When tantalum nickel selenide (Cmcm) (r2SCAN structure, axes a < b < c) is calculated with r²SCAN (remark: without dispersion, so weakly bound layers or chains may lie too far apart), the ballistic conductance per unit area across the (001) plane is 0.0311 ×10¹⁵ S/m², the ballistic conductance per unit area across the (100) plane is 0.131 ×10¹⁵ S/m², the ballistic conductance per unit area across the (010) plane is 0.0191 ×10¹⁵ S/m², the ballistic conductance per unit area across the (110) plane is 0.127 ×10¹⁵ S/m², the ballistic conductance per unit area across the (101) plane is 0.128 ×10¹⁵ S/m² and the ballistic conductance per unit area across the (011) plane is 0.0291 ×10¹⁵ S/m². When AuCu3-type ScGa3 (r2SCAN structure) is calculated with LAK, the ballistic conductance per unit area across the (001) plane is 0.773 ×10¹⁵ S/m², the ballistic conductance per unit area across the (110) plane is 0.768 ×10¹⁵ S/m² and the ballistic conductance per unit area across the (111) plane is 0.750 ×10¹⁵ S/m². We ran HSE06 on the Li-Mg-In compound Li2MgIn (Fm-3m) (r2SCAN structure) and found that its ballistic conductance per unit area across the (001) plane is 0.621 ×10¹⁵ S/m², its ballistic conductance per unit area across the (110) plane is 0.644 ×10¹⁵ S/m² and its ballistic conductance per unit area across the (111) plane is 0.668 ×10¹⁵ S/m². We ran HSE06 on calcium nickel nitride (P4_2/mmc) (r2SCAN structure) and found that its ballistic conductance per unit area across the (001) plane is 0.0616 ×10¹⁵ S/m², its ballistic conductance per unit area across the (100) plane is 0.616 ×10¹⁵ S/m², its ballistic conductance per unit area across the (110) plane is 0.751 ×10¹⁵ S/m², its ballistic conductance per unit area across the (101) plane is 0.552 ×10¹⁵ S/m² and its ballistic conductance per unit area across the (111) plane is 0.708 ×10¹⁵ S/m². When ScCuSi (scandium copper silicide) (P-62m) (r2SCAN structure) is calculated with HSE06, the ballistic conductance per unit area across the (0001) plane is 0.208 ×10¹⁵ S/m², the ballistic conductance per unit area across the (10-10) plane is 0.120 ×10¹⁵ S/m², the ballistic conductance per unit area across the (11-20) plane is 0.116 ×10¹⁵ S/m² and the ballistic conductance per unit area across the (10-11) plane is 0.186 ×10¹⁵ S/m². We ran PBEsol on the Nb-Be compound NbBe12 (I4/mmm) (r2SCAN structure) and found that its ballistic conductance per unit area across the (001) plane is 0.593 ×10¹⁵ S/m², its ballistic conductance per unit area across the (100) plane is 0.398 ×10¹⁵ S/m², its ballistic conductance per unit area across the (110) plane is 0.418 ×10¹⁵ S/m², its ballistic conductance per unit area across the (101) plane is 0.551 ×10¹⁵ S/m² and its ballistic conductance per unit area across the (111) plane is 0.524 ×10¹⁵ S/m². We ran LAK on 6H-CaAlSi (r2SCAN structure) and found that its ballistic conductance per unit area across the (0001) plane is 0.151 ×10¹⁵ S/m², its ballistic conductance per unit area across the (10-10) plane is 0.366 ×10¹⁵ S/m², its ballistic conductance per unit area across the (11-20) plane is 0.364 ×10¹⁵ S/m² and its ballistic conductance per unit area across the (10-11) plane is 0.363 ×10¹⁵ S/m². We ran RPBE on half-Heusler MgAuSn (remark: not checked against measurements) and found that its ballistic conductance per unit area across the (001) plane is 0.575 ×10¹⁵ S/m², its ballistic conductance per unit area across the (110) plane is 0.574 ×10¹⁵ S/m², its ballistic conductance per unit area across the (111) plane is 0.594 ×10¹⁵ S/m² and its ballistic conductance per area, mean over all planes is 0.581 ×10¹⁵ S/m². When AlB2-type LuB2 (P6/mmm) (r2SCAN structure) is calculated with LAK, the ballistic conductance per unit area across the (0001) plane is 0.608 ×10¹⁵ S/m², the ballistic conductance per unit area across the (10-10) plane is 0.681 ×10¹⁵ S/m², the ballistic conductance per unit area across the (11-20) plane is 0.678 ×10¹⁵ S/m² and the ballistic conductance per unit area across the (10-11) plane is 0.668 ×10¹⁵ S/m². We ran PBEsol on the La-Ni-Ga compound LaNiGa2 (Cmmm) (r2SCAN structure, axes a < c < b) and found that its ballistic conductance per unit area across the (001) plane is 0.677 ×10¹⁵ S/m², its ballistic conductance per unit area across the (100) plane is 0.630 ×10¹⁵ S/m², its ballistic conductance per unit area across the (010) plane is 0.276 ×10¹⁵ S/m², its ballistic conductance per unit area across the (110) plane is 0.617 ×10¹⁵ S/m², its ballistic conductance per unit area across the (101) plane is 0.682 ×10¹⁵ S/m² and its ballistic conductance per unit area across the (011) plane is 0.665 ×10¹⁵ S/m². We ran r²SCAN on the Rh-Sn compound RhSn4 (I4_1/acd) (r2SCAN structure) and found that its ballistic conductance per unit area across the (001) plane is 0.284 ×10¹⁵ S/m², its ballistic conductance per unit area across the (100) plane is 0.335 ×10¹⁵ S/m², its ballistic conductance per unit area across the (110) plane is 0.352 ×10¹⁵ S/m², its ballistic conductance per unit area across the (101) plane is 0.341 ×10¹⁵ S/m² and its ballistic conductance per unit area across the (111) plane is 0.353 ×10¹⁵ S/m². When YPt2Si2 (I4/mmm) (r2SCAN structure) is calculated with PBEsol, the ballistic conductance per unit area across the (001) plane is 0.734 ×10¹⁵ S/m², the ballistic conductance per unit area across the (100) plane is 0.625 ×10¹⁵ S/m², the ballistic conductance per unit area across the (110) plane is 0.613 ×10¹⁵ S/m², the ballistic conductance per unit area across the (101) plane is 0.661 ×10¹⁵ S/m² and the ballistic conductance per unit area across the (111) plane is 0.633 ×10¹⁵ S/m². We ran r2SCAN + spin-orbit coupling on SrRh2Ge2 (strontium rhodium germanide) (I4/mmm) (r2SCAN structure) and found that its ballistic conductance per unit area across the (001) plane is 0.396 ×10¹⁵ S/m², its ballistic conductance per unit area across the (100) plane is 0.320 ×10¹⁵ S/m², its ballistic conductance per unit area across the (110) plane is 0.319 ×10¹⁵ S/m², its ballistic conductance per unit area across the (101) plane is 0.346 ×10¹⁵ S/m² and its ballistic conductance per unit area across the (111) plane is 0.327 ×10¹⁵ S/m². When the Li-Ca compound Li2Ca (Fd-3m) (r2SCAN structure) is calculated with r²SCAN, the ballistic conductance per unit area across the (001) plane is 0.676 ×10¹⁵ S/m², the ballistic conductance per unit area across the (110) plane is 0.678 ×10¹⁵ S/m² and the ballistic conductance per unit area across the (111) plane is 0.663 ×10¹⁵ S/m². When Hf5ZnSb3 (P63/mcm) (r2SCAN structure) is calculated with r²SCAN, the ballistic conductance per unit area across the (0001) plane is 0.286 ×10¹⁵ S/m², the ballistic conductance per unit area across the (10-10) plane is 0.271 ×10¹⁵ S/m², the ballistic conductance per unit area across the (11-20) plane is 0.272 ×10¹⁵ S/m² and the ballistic conductance per unit area across the (10-11) plane is 0.298 ×10¹⁵ S/m². When anti-post-perovskite V3PN is calculated with PBEsol (remark: not checked against measurements), the ballistic conductance per unit area across the (001) plane is 0.790 ×10¹⁵ S/m², the ballistic conductance per unit area across the (100) plane is 0.771 ×10¹⁵ S/m², the ballistic conductance per unit area across the (010) plane is 0.548 ×10¹⁵ S/m², the ballistic conductance per unit area across the (110) plane is 0.752 ×10¹⁵ S/m², the ballistic conductance per unit area across the (101) plane is 0.798 ×10¹⁵ S/m² and the ballistic conductance per unit area across the (011) plane is 0.722 ×10¹⁵ S/m². When the Hf-Pd compound Hf2Pd (Fd-3m) (r2SCAN structure) is calculated with LAK (remark: it has a gap, or nearly one, in some functional, so may be no metal), the ballistic conductance per unit area across the (001) plane is 0.191 ×10¹⁵ S/m², the ballistic conductance per unit area across the (110) plane is 0.183 ×10¹⁵ S/m² and the ballistic conductance per unit area across the (111) plane is 0.188 ×10¹⁵ S/m². When orthorhombic tungsten diphosphide (r2SCAN structure, axes a < c < b) is calculated with HSE06, the ballistic conductance per unit area across the (111) plane is 0.159 ×10¹⁵ S/m². When LaPdO3 (lanthanum palladium oxide) (Pnma) (r2SCAN structure, axes c < a < b) is calculated with r2SCAN + spin-orbit coupling, the ballistic conductance per unit area across the (001) plane is 0.480 ×10¹⁵ S/m², the ballistic conductance per unit area across the (100) plane is 0.510 ×10¹⁵ S/m², the ballistic conductance per unit area across the (010) plane is 0.221 ×10¹⁵ S/m², the ballistic conductance per unit area across the (110) plane is 0.424 ×10¹⁵ S/m², the ballistic conductance per unit area across the (101) plane is 0.422 ×10¹⁵ S/m² and the ballistic conductance per unit area across the (011) plane is 0.405 ×10¹⁵ S/m². We ran r²SCAN on the Na-Au compound Na2Au (I4/mcm) (r2SCAN structure) and found that its ballistic conductance per unit area across the (001) plane is 0.669 ×10¹⁵ S/m², its ballistic conductance per unit area across the (100) plane is 0.358 ×10¹⁵ S/m², its ballistic conductance per unit area across the (110) plane is 0.317 ×10¹⁵ S/m², its ballistic conductance per unit area across the (101) plane is 0.581 ×10¹⁵ S/m² and its ballistic conductance per unit area across the (111) plane is 0.536 ×10¹⁵ S/m². We ran r²SCAN on LaRhGe3 (I4mm) (r2SCAN structure) and found that its ballistic conductance per unit area across the (001) plane is 0.393 ×10¹⁵ S/m², its ballistic conductance per unit area across the (100) plane is 0.369 ×10¹⁵ S/m², its ballistic conductance per unit area across the (110) plane is 0.363 ×10¹⁵ S/m², its ballistic conductance per unit area across the (101) plane is 0.383 ×10¹⁵ S/m² and its ballistic conductance per unit area across the (111) plane is 0.371 ×10¹⁵ S/m². When Au3Cd (Pm-3m) (r2SCAN structure) is calculated with PBEsol, the ballistic conductance per unit area across the (001) plane is 0.819 ×10¹⁵ S/m², the ballistic conductance per unit area across the (110) plane is 0.861 ×10¹⁵ S/m² and the ballistic conductance per unit area across the (111) plane is 0.833 ×10¹⁵ S/m². We ran LAK on the Sr-Co-Al compound SrCo2Al9 (P6/mmm) (r2SCAN structure) and found that its ballistic conductance per unit area across the (0001) plane is 0.265 ×10¹⁵ S/m², its ballistic conductance per unit area across the (10-10) plane is 0.183 ×10¹⁵ S/m², its ballistic conductance per unit area across the (11-20) plane is 0.180 ×10¹⁵ S/m² and its ballistic conductance per unit area across the (10-11) plane is 0.258 ×10¹⁵ S/m². When the Sr-Au compound SrAu2 (Imma) (r2SCAN structure, axes a < b < c) is calculated with r²SCAN, the ballistic conductance per unit area across the (111) plane is 0.405 ×10¹⁵ S/m².